When vanadium molybdenum sulfide (VMoS4) in Amm2, no. 38 is calculated with r²SCAN+D3(BJ), the density of states within about 0.2 eV of the Fermi level is 0.455 states/eV per atom.
We ran PBEsol on magnesium zinc selenide (MgZn2Se3) in P-4m2, no. 115 and found that its bulk modulus is 58 GPa.
We ran HSE06 on ordered Ba0.5Ca0.5S in R-3m, no. 166 (+1.6% biaxial (0001) strain at constant perpendicular cell length) and found that its computed band gap is 3.11 eV.
We ran PET-OMat-S+D3(BJ) (machine-learned potential) on copper fluoride (CuF3) in C2/m, no. 12 (-0.8% equibiaxial strain in (001)) (remark: without LO-TO splitting) and found that its highest zone-center phonon frequency is 493 cm⁻¹.
When PbCl2F in I4/mmm, no. 139 is calculated with HISS, the mean electron effective mass is 0.29 electron masses.
We ran PBEsol+D3 on ordered Ba0.5Sr0.5O2 in Cmmm, no. 65 (-1% equibiaxial strain in (100)) and found that its energy relative to the unstrained cell is 1.826 meV/atom and its mean in-plane stress, positive in tension is -2.026 GPa.
We ran PBEsol on the Ti-Mo-Ni compound TiMo2Ni9 in Fmmm, no. 69 and found that its volume is 11.4 Å³ per atom.
When GdTeF in P4/nmm, no. 129 is calculated with r2SCAN, the elastic constant C33 is 76.36 GPa, the elastic constant C44 is 45.55 GPa, the largest spin moment on one atom is 6.980 μB, the Poisson's ratio (Hill average) is 0.279, the longitudinal speed of sound in a polycrystal is 3.947 km/s and the transverse speed of sound in a polycrystal is 2.184 km/s.
We ran PBEsol on ordered CdSnP1.5Sb0.5 in C2, no. 5 and found that its formation energy is -0.05 eV per atom.
When Sc2GeSb2Te7 in P-3m1, no. 164 is calculated with B3PW91, the computed band gap is 1.11 eV.
When the Pd-In compound PdIn in Pm-3m, no. 221 (+2% equibiaxial strain in (111)) is calculated with TM, the density of states within about 0.2 eV of the Fermi level is 0.338 states/eV per atom, the mean Fermi velocity is 10.32 10⁵ m/s, the energy relative to the unstrained cell is 9.400 meV/atom and the mean in-plane stress, positive in tension is 4.691 GPa.
When Sc2Se in P4/nmm is calculated with MACE-MPA-0 (machine-learned potential) (remark: without LO-TO splitting), the highest zone-center phonon frequency is 219 cm⁻¹.